{"formula": "SiTa₂", "sg": "I4/mcm", "xc": "AM05", "average DOS within approximately ±0.4 eV of the Fermi level [states/eV per atom]": 0.591}